Calculated properties

| crystal | space group | case | functional | remark | result |
|---|---|---|---|---|---|
| α-PbO2-type TiO2 with 2 Mg for Ti and 4 Ta for Ti in 12 formula units | - | lowest arrangement found, stress-free, space group P1 | r2SCAN+rVV10 | not checked against measurements; the α-PbO2-type cell's phonons weren't tested | shortest lattice constant 4.608 Å; middle lattice constant 4.968 Å; longest lattice constant 5.585 Å; volume per formula unit 31.97 Å³; largest displacement from an ideal site 0.12 Å |
| AlN(10-10), with one NH2 on each top Al and one H on each top N | - | reaction N-H* + MoO2Cl2 → N-MoO2Cl* + HCl (first ligand exchange), 0.93 nm² cell | ωB97M-V//r2SCAN+rVV10 | not checked against measurements | adsorption energy before reaction (negative if bound) -1.68 eV; reaction energy (from the separated reactants to the separated products) -0.26 eV; reaction energy (from the separated reactants to the separated products, at the best site found) -0.50 eV; reaction energy (from the separated reactants to the adsorbed products, before desorption) -1.37 eV; desorption energy of the gaseous product 1.11 eV |
| Al2Ca | Fd-3m, #227 | interstitial Ca (Ca_i), in an open site, not as a dumbbell, lowest such form found | DFT-r2SCAN | - | relaxation volume (96-site supercell) 35.7 Å³; Bader charge of the interstitial Ca atom 0.98 e |
| monoclinic ZrO2 | P21/c | Hg on Zr's site, net spin 1 μB at charge -3 and 0 μB at charge -4 | HISS | one charge is never the lowest (negative U); it has rearranged away from the named sites; such values missed their lab check | relaxation energy (charge -3, from the geometry of charge -4) 1.46 eV; Huang Rhys factor (charge -3, from the geometry of charge -4) 97; effective phonon energy (charge -3, along the -3/-4 configuration coordinate) 13 meV; relaxation energy (charge -4, from the geometry of charge -3) 1.66 eV; Huang Rhys factor (charge -4, from the geometry of charge -3) 82; effective phonon energy (charge -4, along the -3/-4 configuration coordinate) 18 meV |
| gaseous IrOBr4 | - | name: tetrabromooxoiridium | ωB97M-V//ωB97X-D3(BJ) | spin-contaminated; lacks the spin-orbit correction | change in the cation's energy on relaxing from the neutral's geometry (the cation is rearranged) -0.76 eV |
| ferroelectric orthorhombic (Pca2_1) HfO2 with 3.12% uncompensated oxygen vacancies (per O site) | - | (111) film at -2% biaxial strain, Hf32O62 cell, uniform polarization reversal with the polar and spacer layers swapping roles | r2SCAN+rVV10 | not checked against measurements | switching barrier 69.4 meV per formula unit; energy of the reversed state relative to the start, with the dopants left in place 13.0 meV per formula unit; spontaneous polarization (half the charge switched along c) 59.0 μC/cm²; spontaneous polarization (normal to the film) 35.3 μC/cm² |
| NH2 adsorbed on a bare In0.5Ga0.5As(110) slab | - | coverage 0.69 per nm², intact | HSE06-D3//r2SCAN+rVV10 | the same calculation in r2SCAN+rVV10 missed its lab check; the alloy is an ordered stand-in | adsorption energy (negative if bound) -1.82 eV |
| amorphous In-Ga-Zn oxide (In:Ga:Zn = 2:1:2) | - | O atom (neighbours Ga at 1.87 Å (which has 3 O), Ga at 1.97 Å (5 O), Zn at 2.06 Å (4 O), Zn at 2.35 Å (4 O); 2.5 Å from the defect) at an O vacancy (charge +1; the missing O was bonded to 2 Ga and 1 Zn; nearest metals Ga at 1.6 Å, Zn at 2.2 Å, Ga at 2.7 Å, Zn at 2.9 Å and Ga at 3.4 Å) | DFT-r2SCAN | not checked against measurements; a learned potential made the glass; this form is never the stable one in HSE06 | isotropic ¹⁷O hyperfine coupling -45.7 MHz; principal ¹⁷O hyperfine value (smallest in size) -36.5 MHz; principal ¹⁷O hyperfine value (middle in size) -36.8 MHz; principal ¹⁷O hyperfine value (largest in size) -63.7 MHz |
| wurtzite ZnO | P63mc | Cu on Zn's site next to N on O's site, charge +2, spin 1, about Cs symmetry, nucleus: Cu with 2 O at 1.85 Å and 1 N at 1.87 Å, part of the defect, 1.87 Å from the atom with the most spin | r2SCAN on HSE06 geometries | transition-metal guests' couplings missed their lab check; much of the isotropic part may be the PAW potential's error; the orbital term is left out, and may be large | isotropic ⁶³Cu hyperfine coupling a -210 MHz |
| CH2CHCHCH(ads) → CHCHCHCH(ads) + H(ads) on the Ru(0001) surface | - | - | optB88-vdW//rev-vdW-DF2 | the same calculation in rev-vdW-DF2 missed its lab check | activation barrier from the adsorbed reactant 0.48 eV |
| CoAl | Pm-3m, #221 | freestanding [110]-oriented nanowire, 0.93 nm in diameter,, 24 atoms per repeat, as Al12Co12 | r2SCAN on rescaled PBEsol geometries | - | density of states at the Fermi level 0.588 states/(eV atom) |
| oxygen-vacancy–hydrogen complex near the interface of an amorphous Al2O3 film on amorphous InGa3Zn2O8 | - | 0.3 Å into the amorphous InGa3Zn2O8 from interface 1 | DFT-r2SCAN | one site in one model; shallow levels aren't counted; the passivant doesn't stay bonded at the defect; includes a wider rearrangement of the stack; its depth differs with its charge | stable charge across the gap of amorphous InGa3Zn2O8 3 e |
| N adatom on free-standing monolayer 2H-WS2 | - | - | r2SCAN+rVV10 | - | most stable charge with Fermi level in mid gap 0.00 e |
| atomic H adsorbed on Si-terminated C54-TiSi2(111) precovered with 15.4 Si per nm² | - | 1.82 nm² cell | rev-vdW-DF2 | this method missed its lab check on clean surfaces; the surface itself rearranges; the layer rearranges into a lower form than its reference; the layer is metastable; the clean surface's cell may differ in width | change in adsorption energy from the clean surface (positive if weaker) -0.19 eV |
| anatase TiO2 | I41/amd, #141 | interstitial H atom complexed with an interstitial H atom (H_i–H_i), charge +2, atom: O with 1 H at 0.98 Å and 3 Ti at 2.09 to 2.20 Å, 1.0 Å from the defect | DFT-r2SCAN | - | Bader charge of O (ground state) -1.33 e; change in the Bader charge of O (from the perfect crystal) -0.17 e |
| amorphous SiO2 with 4.1 OH/nm² | - | reaction O-H* + HfCp(NMe2)3 → O-Hf(C5H5)(NMe2)2* + HNMe2 (HfCp(NMe2)3 = (cyclopentadienyl)tris(dimethylamido)hafnium) at a full inhibitor layer of bis(dimethylamino)dimethylsilane (bound by SiMe2(NMe2)2 + H* → SiC4H12N* + C2H7N; 2.1 per nm²), 1.45 nm² cell, gas at 10 Pa | transition-state theory on ωB97M-V//r2SCAN+rVV10 | not checked against measurements; an unconfirmed saddle; one patch of a glass that a learned potential made; the slab has a lower form; with estimated vibrations | Arrhenius activation energy of the reaction from the adsorbed state (250 °C) 0.52 eV; log10 of the rate constant of the reaction from the adsorbed state in s⁻¹ (250 °C) 4.8; log10 of the reaction probability per collision (250 °C) -6.4 |
| non-crystalline In-Ga oxide of metal composition In:Ga = 3:1 | - | O atom (neighbours Ga at 1.86 Å (which has 4 O), In at 2.09 Å (6 O), In at 2.15 Å (6 O); 3.41 Å from the defect) at an O vacancy (charge +2; the missing O was bonded to 3 In and 1 Ga; nearest metals In at 2.4 Å, In at 2.4 Å, In at 2.7 Å, Ga at 3.0 Å and Ga at 3.5 Å), 1 eV broadening, energy scale calibrated to ZnO's measured peak | LAK with a full core hole on r2SCAN geometries | not checked against measurements; a learned potential made the glass; includes a lasting rearrangement of the glass | peak cross-section of the O K-edge absorption (1st of 2 peaks) 1.01 Mb; peak cross-section of the O K-edge absorption (2nd of 2 peaks) 0.84 Mb |
| gaseous Fe(O2CH)2 | - | name: bis(formato)iron | ωB97X-D3(BJ) | - | Fe-O distance (center to ligand) 2.077 Å; smallest O-Fe-O angle 64 degrees; largest O-Fe-O angle 136 degrees |
| amorphous Al2O3 with 7.2 OH per nm² | - | reaction [C6H6N]* + GaMe3 → Me* + [C6H6N]GaMe2 (GaMe3 = trimethylgallium) at a full inhibitor layer of aniline (bound by aniline + OH* → C6H6N* + H2O; 4.5 per nm²), less one molecule per cell,, 1.11 nm² cell, gas at 10 Pa | transition-state theory on HSE06-D3(BJ)//r2SCAN+rVV10 | not checked against measurements; an unconfirmed saddle; one patch of a glass that a learned potential made; the slab has a lower form; with estimated vibrations | log10 of the net rate per site in s⁻¹, ignoring competing reactions (150 °C) -8.8; log10 of the net rate per site in s⁻¹, ignoring competing reactions (250 °C) -7.8; log10 of the net rate per site in s⁻¹, ignoring competing reactions (350 °C) -7.0 |
| gaseous IrOF2 | - | name: difluorooxoiridium | CCSD(T)//ωB97X-D3(BJ) | not checked against measurements; spin-contaminated | anion vertical detachment energy 3.46 eV |
| GaSb | F-43m, #216 | Ge_Ga at the (111) CTB, a rotation twin, charge +1 | DFT-r2SCAN | - | Bader charge of Ge (on the site nearest the fault plane) 0.02 e; distance from Ge to its nearest atom (on the site nearest the fault plane) 2.679 Å; Bader charge of Ge (far from the fault) 0.02 e; distance from Ge to its nearest atom (far from the fault) 2.677 Å |
| Hf0.5Zr0.5O2:Sr (Pca2₁, 3.12% cation-site substitution, 1.56% of O sites vacant for charge balance) | - | (001) film at 0% biaxial strain, one quasi-random Zr16Hf15SrO63 cell, single domain, axis 1 the long one and 3 along the polarization as counted from fluorite | DFT (LDA) | not checked against measurements | piezoelectric constant d33,f of a clamped film (along its normal) -4.33 pm/V |
| a Si dangling bond (backed by two Si and one O) near the interface of La-doped HfO2/SiO2 on Si(001) | - | 0.4 Å into the Si from interface 4, the lower (001) face of Si against SiO2, total charge 0, reaction: Si• + H2 → Si-H + H | r2SCAN+rVV10 | one path at one site in one model; the released atom ends up bonded, not free; the same calculation in HSE06 missed its lab check | energy of the initial state relative to the neutral dangling bond alone and H2 in the gas -0.13 eV; energy of the transition state relative to the neutral dangling bond alone and H2 in the gas 0.90 eV; energy of the final state relative to the neutral dangling bond alone and H2 in the gas -0.64 eV; reaction energy from separated reactants to separated products 0.99 eV |
| gaseous nitric acid (HNO3) | - | O atom (bonded to N; one of 2 alike), isolated molecule | r2SCAN+rVV10 | - | bond length O-N 1.21 Å |